According to DFT (PBEsol), hexagonal ZnTi4SiC2 (space group #187) has a formation energy per atom of -0.75 eV per atom.
At the hybrid DFT (HSE06) level, monoclinic Zr2MgN (space group #12) (remark: doubtful: it includes the strain energy of another functional's geometry) shows a formation energy per atom of -0.98 eV per atom.
At the DFT (r2SCAN) level, orthorhombic SnNiPt3Ag3 (space group #38) shows a formation energy per atom of -0.07 eV per atom.
At the MS1 level, trigonal Nb5ZrC4 (space group #156) shows a formation energy per atom of -0.40 eV per atom.
At the r2SCAN+rVV10 level, trigonal SnZr2S2Se4 (space group #156) shows a formation energy per atom of -1.26 eV per atom.
At the DFT (r2SCAN) level, trigonal Al3PAs2 (space group #164) shows a formation energy per atom of -0.30 eV per atom.
At the rev-vdW-DF2 level, trigonal GeBi2Sb2Se7 (space group #156) shows a formation energy per atom of -0.32 eV per atom.
At the hybrid DFT (HSE06) level, tetragonal ZrSc2Mg (space group #123) (remark: doubtful: it includes the strain energy of another functional's geometry) shows a formation energy per atom of -0.06 eV per atom.
At the BEEF-vdW level, trigonal Hf3In2N4 (space group #164) (remark: doubtful: it includes the strain energy of another functional's geometry) shows a formation energy per atom of -0.45 eV per atom.
According to DFT (r2SCAN), orthorhombic CoFeB2 (space group #26) (remark: doubtful: it includes the strain energy of another functional's geometry) has a formation energy per atom of -0.24 eV per atom.
According to DFT-LDA, hexagonal MoMnP2 (space group #194) has a formation energy per atom of -0.69 eV per atom.
At the mBEEF level, hexagonal SnGaPt2Mg4 (space group #187) shows a formation energy per atom of -0.71 eV per atom.
At the hybrid DFT (HSE06) level, rhombohedral SnCr2C (space group #160) shows a formation energy per atom of 0.18 eV per atom.
According to DFT (r2SCAN), tetragonal Al2InZr (space group #123) has a formation energy per atom of -0.37 eV per atom.
According to DFT (r2SCAN), Ni5CoCu4Bi2 (space group Cm) (remark: doubtful: it relaxed to a cell whose proportions differ from the given one's by over 8%) has a formation energy per atom of 0.20 eV per atom.
According to DFT (PBEsol), rhombohedral AgHg2RhMg4 (space group #166) has a formation energy per atom of -0.31 eV per atom.